First-principles data

Task: estimate the r²SCAN+rVV10 result for Re_4 cluster adsorbed on Rh(111) (no reaction with the surface) (remark: this method missed its lab check; the slab's magnetism may be an artefact).
Answer: heaped or upright minus flat-lying energy difference 1.22 eV

Q: What does r²SCAN+rVV10 give for Co_3 on clean rutile TiO2(110) (no reaction with the surface) (remark: this method missed its lab check; an atom lies within the surface; the lowest form lies wholly beneath the top layer; the two forms lie at unlike depths, so it's no preference of shape; depends on the slab's thickness)?
A: The heaped or upright minus flat-lying energy difference is 0.77 eV.

Task: estimate the r²SCAN+rVV10 result for a 4-atom Au cluster on α-cristobalite SiO2(101) with 2.4 OSiMe3 and 2.4 OH per nm² (unreacted with the surface) (remark: this method missed its lab check; may include a change of the surface itself; an atom lies within the surface; the flat form isn't level).
Answer: heaped or upright minus flat-lying energy difference 0.06 eV

Q: What does rev-vdW-DF2 give for Nb_6 on hydroxylated α-Al2O3(0001) (15.3 bridging OH nm⁻²) (no reaction with the surface) (remark: the same calculation in r2SCAN+rVV10 missed its lab check; may include a change of the surface itself; rests on an intact structure that is metastable against reacting with the surface; the flat form isn't level)?
A: The heaped or upright minus flat-lying energy difference is -2.20 eV.

Q: What does rev-vdW-DF2 give for a 4-atom Zn cluster on bare β-Si3N4(0001) (unreacted with the surface) (remark: the same calculation in r2SCAN+rVV10 missed its lab check; the surface is metastable, as it has a lower form)?
A: The heaped or upright minus flat-lying energy difference is 0.18 eV.

Q: What does r²SCAN+rVV10 give for an adsorbed tungsten cluster of 5 atoms on clean RuAl(110) (no reaction with the surface) (remark: this method missed its lab check; the slab's magnetism may be an artefact)?
A: The heaped or upright minus flat-lying energy difference is -0.32 eV.

Task: estimate the rev-vdW-DF2 result for a cluster of 2 Mg atoms on a single layer of 1T-HfS2 (no reaction with the surface) (remark: the same calculation in r2SCAN+rVV10 missed its lab check).
Answer: heaped or upright minus flat-lying energy difference 0.34 eV

Task: estimate the r²SCAN+rVV10 result for Re_5 cluster supported on a MoTe2 monolayer (no reaction with the surface) (remark: this method missed its lab check; rests on an intact structure that is metastable against reacting with the surface; the program warned about an electronic state; the flat form isn't level).
Answer: heaped or upright minus flat-lying energy difference -1.83 eV

Q: What does HSE06+D3(BJ)//r²SCAN+rVV10 give for In_6 on hydroxylated m-HfO2(-111) (2.3 terminal and 2.3 bridging OH groups per nm²) (no reaction with the surface) (remark: the same calculation in r2SCAN+rVV10 missed its lab check; the flat form isn't level)?
A: The heaped or upright minus flat-lying energy difference is -0.41 eV.